Calculated properties

TASK run on oxygen-vacancy–chlorine complex near the interface of an amorphous HfO₂ film on amorphous In₂O₃, 2.4 Å from interface 1 on the amorphous In₂O₃ side (remark: one site in one model; one charge is only metastable; the glass itself may hold the carrier; includes a wider rearrangement of the stack; the same calculation in HSE06 missed its lab check) finished: Et − Ev (+2/+1), a-In₂O₃ = -0.29 eV